PW91 gives Ti2HfCN2 (110) (I4/mmm) (8.8 Å thick film) an average DOS within approximately ±0.2 eV of the Fermi level of 0.307 states/eV per atom.
DFT (PBE) predicts that rock-salt lead monoselenide (110) (Fm-3m) (11.0 Å thick film) has an ionization energy of 4.5 eV.
PBE+D3(BJ) gives PdTaNbSe6 (Cm) an average interlayer spacing of 6.042 Å.
MACE-MPA-0+D3(BJ) (machine-learned potential) gives YSc3O6 (R3) a volume of 12 Å^3/atom.
DFT (PBEsol) predicts that a neutral Ti vacancy (V_Ti) in orthorhombic perovskite barium metatitanate (30-atom supercell) has a net spin magnetic moment per cell of 4 Bohr magnetons and a maximum site-projected spin moment of 0.374 Bohr magnetons.
optB86b-vdW predicts that Cl at the Se position (Cl_Se) in B3 beryllium selenide (1/27 substitution) (remark: doubtful: it includes the strain energy of another functional's geometry) has a substitutional energy of 1.5 eV.
DFT (PBE) gives TaNbCN (11-20) (P3m1) (4.5 Å thick film) a WF of 4.1 eV.
DFT (LDA) predicts that ordered Cd0.2Hg0.8S (100) (Imm2) (8.3 Å thick film) has an ionization energy of 5.9 eV.